Simulation summary

reaction IrCp(CO)2(g) + 23/4 O2(g) → Ir(s) + 5 CO2(g) + 2 CO(g) + H2(g) + 3/2 H2O(g) / RPBE//rev-vdW-DF2 (remark: this method missed its lab check, putting depositions too far uphill) / reaction energy (electronic) -22.32 eV / reaction Gibbs energy at 200 °C with all gaseous species at partial pressures of 1 bar -24.01 eV / reaction Gibbs energy at 300 °C with all gaseous species at partial pressures of 1 bar -24.35 eV / reaction Gibbs energy at 400 °C with all gaseous species at partial pressures of 1 bar -24.68 eV
reaction ScCp3(g) + 5/2 [AlI3]2(g) + 8 H2(g) → Al3Sc(s) + 2 AlCp(g) + CpH(g) + 15 HI(g) / RPBE//rev-vdW-DF2 (remark: this method missed its lab check, putting depositions too far uphill) / reaction energy (electronic) 17.09 eV / reaction Gibbs energy at 200 °C with all gaseous species at partial pressures of 1 bar 11.66 eV / reaction Gibbs energy at 300 °C with all gaseous species at partial pressures of 1 bar 10.65 eV / reaction Gibbs energy at 400 °C with all gaseous species at partial pressures of 1 bar 9.66 eV
reaction 3/4 [AlH(CH3)2]2(g) + 1/2 [RhCl3]2(g) → Rh(s) + 3/2 Al(CH3)Cl2(g) + 3/2 CH4(g) / RPBE//rev-vdW-DF2 (remark: this method missed its lab check, putting depositions too far uphill) / reaction energy (electronic) -5.43 eV / reaction Gibbs energy at 200 °C with all gaseous species at partial pressures of 1 bar -6.38 eV / reaction Gibbs energy at 300 °C with all gaseous species at partial pressures of 1 bar -6.58 eV / reaction Gibbs energy at 400 °C with all gaseous species at partial pressures of 1 bar -6.78 eV
reaction Ru(C2H5)Cp(CO)2(g) + 7 HCOOH(g) → Ru(s) + 16 CO(g) + 12 H2(g) / RPBE//rev-vdW-DF2 (remark: this method missed its lab check, putting depositions too far uphill) / reaction energy (electronic) 16.44 eV / reaction Gibbs energy at 200 °C with all gaseous species at partial pressures of 1 bar 0.05 eV / reaction Gibbs energy at 300 °C with all gaseous species at partial pressures of 1 bar -2.71 eV / reaction Gibbs energy at 400 °C with all gaseous species at partial pressures of 1 bar -5.47 eV
reaction Mo((CH3)3CN)2Cl2(g) + chd(g) → Mo(s) + C6H6(g) + 2 CH3C(CH3)NH(g) + C2H4(g) + 2 HCl(g), chd: 1,3-cyclohexadiene / rev-vdW-DF2 (remark: this method missed its lab check, putting depositions too far uphill) / reaction energy (electronic) 3.09 eV / reaction Gibbs energy at 200 °C with all gaseous species at partial pressures of 1 bar -0.20 eV / reaction Gibbs energy at 300 °C with all gaseous species at partial pressures of 1 bar -0.81 eV / reaction Gibbs energy at 400 °C with all gaseous species at partial pressures of 1 bar -1.41 eV
reaction NiCp(NO)(g) + 4 SiH3Cl(g) → NiSi2(s) + 2 SiCl2(g) + 2 C2H2(g) + CO(g) + 5 H2(g) + NH3(g) / optB88-vdW//rev-vdW-DF2 (remark: this method missed its lab check, putting depositions too far uphill) / reaction energy (electronic) 3.89 eV / reaction Gibbs energy at 200 °C with all gaseous species at partial pressures of 1 bar -0.32 eV / reaction Gibbs energy at 300 °C with all gaseous species at partial pressures of 1 bar -1.13 eV / reaction Gibbs energy at 400 °C with all gaseous species at partial pressures of 1 bar -1.95 eV
reaction 11 Al(C2H5)3(g) + RuF5(g) → RuAl6(s) + 5 Al(C2H5)2F(g) + 23/2 C2H4(g) + 23/2 C2H6(g) / optB88-vdW//rev-vdW-DF2 (remark: this method missed its lab check, putting depositions too far uphill) / reaction energy (electronic) -11.39 eV / reaction Gibbs energy at 200 °C with all gaseous species at partial pressures of 1 bar -21.38 eV / reaction Gibbs energy at 300 °C with all gaseous species at partial pressures of 1 bar -23.35 eV / reaction Gibbs energy at 400 °C with all gaseous species at partial pressures of 1 bar -25.25 eV
reaction Ni(PF3)4(g) + 1/2 Si2Cl6(g) + 3/2 H2(g) → NiSi(s) + 4 PF3(g) + 3 HCl(g) / r2SCAN+rVV10//rev-vdW-DF2 (remark: this method missed its lab check, putting depositions too far uphill) / reaction energy (electronic) 3.96 eV / reaction Gibbs energy at 200 °C with all gaseous species at partial pressures of 1 bar 0.73 eV / reaction Gibbs energy at 300 °C with all gaseous species at partial pressures of 1 bar 0.11 eV / reaction Gibbs energy at 400 °C with all gaseous species at partial pressures of 1 bar -0.49 eV
the reaction Ti(C6H6)2(g) + 2 SiH2I2(g) → TiSi2(s) + 2 C6H6(g) + 4 HI(g) / RPBE//rev-vdW-DF2 (remark: this method missed its lab check, putting depositions too far uphill) / reaction energy (electronic) 0.44 eV / reaction Gibbs energy at 200 °C with all gaseous species at partial pressures of 1 bar -1.43 eV / reaction Gibbs energy at 300 °C with all gaseous species at partial pressures of 1 bar -1.79 eV / reaction Gibbs energy at 400 °C with all gaseous species at partial pressures of 1 bar -2.15 eV
reaction Ta(CH3)3Cl2(g) + 5 AlI3(g) → Ta(s) + 3 Al(CH3)I2(g) + 2 AlClI2(g) + 5/2 I2(g) / RPBE//rev-vdW-DF2 (remark: this method missed its lab check, putting depositions too far uphill) / reaction energy (electronic) 3.32 eV / reaction Gibbs energy at 200 °C with all gaseous species at partial pressures of 1 bar 2.18 eV / reaction Gibbs energy at 300 °C with all gaseous species at partial pressures of 1 bar 1.94 eV / reaction Gibbs energy at 400 °C with all gaseous species at partial pressures of 1 bar 1.71 eV
reaction TiCpCl3(g) + 5 AlH3(N(CH3)3)(g) → Al3Ti(s) + AlCp(g) + AlCl3(g) + 5 N(CH3)3(g) + 15/2 H2(g) / r2SCAN+rVV10//rev-vdW-DF2 (remark: this method missed its lab check, putting depositions too far uphill) / reaction energy (electronic) 1.45 eV / reaction Gibbs energy at 200 °C with all gaseous species at partial pressures of 1 bar -3.81 eV / reaction Gibbs energy at 300 °C with all gaseous species at partial pressures of 1 bar -4.82 eV / reaction Gibbs energy at 400 °C with all gaseous species at partial pressures of 1 bar -5.83 eV
the reaction Ta((CH3)3CN)(N(CH3)2)3(g) + 3 AlH3(N(CH3)3)(g) → Al3Ta(s) + (CH3)3CNH2(g) + 3 N(CH3)3(g) + 3 CH3NCH2(g) + 5 H2(g) / optB88-vdW//rev-vdW-DF2 (remark: this method missed its lab check, putting depositions too far uphill) / reaction energy (electronic) 3.77 eV / reaction Gibbs energy at 200 °C with all gaseous species at partial pressures of 1 bar -1.73 eV / reaction Gibbs energy at 300 °C with all gaseous species at partial pressures of 1 bar -2.77 eV / reaction Gibbs energy at 400 °C with all gaseous species at partial pressures of 1 bar -3.82 eV
reaction 1.321 NbSi2(s) + NbCl5(g) → 0.4643 Nb5Si3(s) + 5/4 SiCl4(g) / rev-vdW-DF2 (remark: this method missed its lab check, putting depositions too far uphill) / reaction energy (electronic) -0.49 eV / reaction Gibbs energy at 200 °C with all gaseous species at partial pressures of 1 bar -0.55 eV / reaction Gibbs energy at 300 °C with all gaseous species at partial pressures of 1 bar -0.56 eV / reaction Gibbs energy at 400 °C with all gaseous species at partial pressures of 1 bar -0.57 eV
reaction Co(acac)2(g) + SiHCl3(g) + 2 H2(g) → CoSi(s) + 2 CH3CCH(g) + C2H4(g) + 2 CO(g) + 3 HCl(g) + 2 H2O(g), acac: acetylacetonate / RPBE//rev-vdW-DF2 (remark: this method missed its lab check, putting depositions too far uphill) / reaction energy (electronic) 5.78 eV / reaction Gibbs energy at 200 °C with all gaseous species at partial pressures of 1 bar 0.76 eV / reaction Gibbs energy at 300 °C with all gaseous species at partial pressures of 1 bar -0.22 eV / reaction Gibbs energy at 400 °C with all gaseous species at partial pressures of 1 bar -1.18 eV
net ALD reaction WCl$_6$(g) + 7 SiHCl$_3$(g) → WSi$_2$(s) + 7 HCl(g) + 5 SiCl$_4$(g) / optB88-vdW//rev-vdW-DF2 (remark: this method missed its lab check, putting depositions too far uphill) / reaction energy (electronic) 1.94 eV / reaction Gibbs energy at 200 °C with all gaseous species at partial pressures of 1 bar -0.29 eV / reaction Gibbs energy at 300 °C with all gaseous species at partial pressures of 1 bar -0.72 eV / reaction Gibbs energy at 400 °C with all gaseous species at partial pressures of 1 bar -1.16 eV
reaction 4 Mo(s) + N2H4(g) → 2 Mo2N(s) + 2 H2(g) / optB88-vdW//rev-vdW-DF2 (remark: not checked against measurements) / reaction energy (electronic) -2.59 eV / reaction Gibbs energy at 200 °C with all gaseous species at partial pressures of 1 bar -3.53 eV / reaction Gibbs energy at 300 °C with all gaseous species at partial pressures of 1 bar -3.63 eV / reaction Gibbs energy at 400 °C with all gaseous species at partial pressures of 1 bar -3.73 eV